Calculated properties

optPBE-vdW run on monoclinic C3N2Ti6 (space group C2/m, no. 12) finished: DOS within ~0.4 eV of EF = 0.375 states/eV per atom
DFT (PBEsol) run on tetragonal Hg2Se2TeZn (space group I-4m2, no. 119) finished: bulk elastic modulus = 52 GPa
PET-MAD-S 1.6 (machine-learned potential) run on orthorhombic AuSr4Zn3 (space group Pmm2, no. 25), (001) biaxial strain, ε∥ = -3%, ε⊥ = 0 finished: total energy per atom referenced to zero strain = 11.91 meV/atom, direction-averaged in-plane stress σip (positive for tension) = -2.213 GPa
DFT (PBEsol) run on Ti3Pt2NiSi3 (space group P3m1), +2% uniaxial strain along [11-20] finished: V/N = 15.9 Å³ per atom
SOGGA run on orthorhombic Co2TaY2 (space group Immm, no. 71), (001) in-plane biaxial strain of +3% finished: V/N = 19.0 Å³ per atom
MACE-MPA-0 (machine-learned potential) run on cubic AgCo7 (space group Fm-3m, no. 225) (remark: without LO-TO splitting) finished: highest phonon wavenumber at q = 0 (without LO–TO splitting) = 275 cm⁻¹
r²SCAN+rVV10 run on monoclinic ordered GeSe0.75Te0.25 (space group Pm, no. 6), uniaxial [010] strain of -1.6% (remark: doubtful) finished: conduction-band effective mass = 0.28 mₑ
DFT-LDA run on RbGaBiH (space group P3m1) finished: V/N = 25.7 Å³ per atom
DFT (r2SCAN) run on tetragonal Co6GeZn (space group P4/mmm, no. 123), spin-restricted finished: V/N = 10.8 Å³ per atom
mBEEF run on monoclinic Au4CoS7Sn2 (space group C2, no. 5) (remark: not the ground state) finished: magnetization M = 0.21 μB per atom
hybrid DFT (HSE06) run on monoclinic Hf2Se6Sn (space group C2/m, no. 12), +1.8% shear, axes [010] and [100] finished: calculated band gap = 0.96 eV
MACE-MPA-0 (machine-learned potential) run on tetragonal CuDyGe2Ni (space group I-4m2, no. 119) finished: V/N = 16.5 Å³ per atom